1. wurtzite gallium mononitride, chromium-for-gallium substitution, neutral defect with 3 unpaired electrons, concentration 1 × 10²⁰ cm⁻³, directionally averaged: r²SCAN + T-matrix and Boltzmann transport (remark: this method missed its lab check; leaves out scattering by the defect's spin or reorientation) phonon thermal conductivity degradation (T = 300 K) 47 %, defect contribution to the thermal resistivity at room temperature 3.7 m K/kW
2. germanium-I, manganese on a lattice site, 1×10^20 uncharged defects per cm³, each with 3 unpaired electrons: PBEsol (partly with r²SCAN force constants) + T-matrix and Boltzmann transport (remark: the same calculation in r2SCAN missed its lab check; leaves out scattering by the defect's spin or reorientation; from a small supercell, whose images affect the defect strongly; the host's gap nearly or wholly closes in this functional) phonon thermal conductivity degradation (T = 300 K) 53 %, defect contribution to the thermal resistivity at room temperature 23 m K/kW
3. m-zirconium oxide, fluorine-for-oxygen substitution, threefold-coordinated O site, +1 charge state, free-carrier scattering neglected, defect concentration 1×10²⁰ cm⁻³, directionally averaged: HSE06 (partly with r²SCAN force constants) + T-matrix and Boltzmann transport (remark: the same calculation in r2SCAN missed its lab check on dopants that give free carriers; the defect's scattering is probably a little low; the host's anharmonic force constants fit less well than usual) phonon thermal conductivity degradation (T = 300 K) 3.4 %, defect contribution to the thermal resistivity at room temperature 3.3 m K/kW
4. 4H-carborundum, manganese-for-carbon substitution, 4H, C(k) site, charge state +1, 2 unpaired electrons, off-center Mn resembling an interstitial-vacancy pair, free-carrier scattering neglected, defect concentration 1×10²⁰ cm⁻³, directionally averaged: r²SCAN + T-matrix and Boltzmann transport (remark: this method missed its lab check on dopants that give free carriers; the defect's scattering is probably a little low; leaves out scattering by the defect's spin or reorientation) phonon thermal conductivity degradation (T = 300 K) 62 %, defect contribution to the thermal resistivity at room temperature 3.8 m K/kW
5. wurtzite zinc monoxide, cobalt-for-zinc substitution, neutral defect with 3 unpaired electrons, concentration 1 × 10²⁰ cm⁻³, directionally averaged: HSE06 (partly with r²SCAN force constants) + T-matrix and Boltzmann transport (remark: the same calculation in r2SCAN missed its lab check; leaves out scattering by the defect's spin or reorientation; the change in the bonds probably reaches beyond the atoms calculated) phonon thermal conductivity degradation (T = 300 K) 0.59 %, defect contribution to the thermal resistivity at room temperature 0.11 m K/kW
6. sapphire (aluminium oxide), iron interstitial, neutral defect with 2 unpaired electrons, concentration 1 × 10²⁰ cm⁻³, directionally averaged: PBEsol (partly with r²SCAN force constants) + T-matrix and Boltzmann transport (remark: the same calculation in r2SCAN missed its lab check; leaves out scattering by the defect's spin or reorientation; may not be converged in the phonon mesh) phonon thermal conductivity degradation (T = 300 K) 33 %, defect contribution to the thermal resistivity at room temperature 14 m K/kW
7. beta-trisilicon tetranitride (P6_3/m, No. 176), iridium-for-silicon substitution, +1 charge state, 1 × 10²⁰ defects per cm³, excluding scattering by free carriers, isotropic average: PBEsol (partly with r²SCAN force constants) + T-matrix and Boltzmann transport (remark: the same calculation in r2SCAN missed its lab check on dopants that give free carriers; the defect's scattering is probably a little low; this method makes the pure crystal's conductivity far too high; a defect's relative effect may be much too large) phonon thermal conductivity degradation (T = 300 K) 72 %
8. monoclinic gallia, gold-for-gallium substitution, Ga(oct) site, charge state 0, [defect] = 1 × 10²⁰ cm⁻³, directional average: r²SCAN + T-matrix and Boltzmann transport (remark: this method missed its lab check; probably a little high, from the phonon mesh) phonon thermal conductivity degradation (T = 300 K) 22 %, defect contribution to the thermal resistivity at room temperature 15 m K/kW
9. cubic boron monoarsenide (F-43m, No. 216), sulfur-for-arsenic substitution, charge-neutral paramagnetic centers with 1 unpaired electron, N_def = 1×10^20 cm^-3: r²SCAN + T-matrix and Boltzmann transport (remark: this method missed its lab check; leaves out scattering by the defect's spin or reorientation) phonon thermal conductivity degradation (T = 300 K) 88 %, defect contribution to the thermal resistivity at room temperature 5.2 m K/kW
10. c-boron nitride, chlorine-for-nitrogen substitution, electrically neutral, 1x10^20 defects/cc: HSE06 (partly with r²SCAN force constants) + T-matrix and Boltzmann transport (remark: the same calculation in r2SCAN missed its lab check; from a small supercell, whose images affect the defect strongly) phonon thermal conductivity degradation (T = 300 K) 57 %, defect contribution to the thermal resistivity at room temperature 1.5 m K/kW
11. IGZO (R3m, No. 160), beryllium-for-gallium substitution, ordered cell, q = +1, no phonon-electron scattering, n_def = 1e20 cm⁻³, isotropic average: r²SCAN + T-matrix and Boltzmann transport (remark: this method missed its lab check on dopants that give free carriers; the defect's scattering is probably a little low; the real, disordered material conducts heat much less well; probably a little high, from the phonon mesh) phonon thermal conductivity degradation (T = 300 K) 25 %, defect contribution to the thermal resistivity at room temperature 14 m K/kW
12. zinc-blende GeSi, fluorine interstitial, ordered approximant, net defect charge +1 e, 1×10²⁶ defects/m³, e-ph scattering omitted: r²SCAN + T-matrix and Boltzmann transport (remark: this method missed its lab check on dopants that give free carriers; the real, disordered material conducts heat much less well; rough, as an atom is too loosely held to be harmonic; its structure depends on the supercell's size) phonon thermal conductivity degradation (T = 300 K) 52 %, defect contribution to the thermal resistivity at room temperature 8.6 m K/kW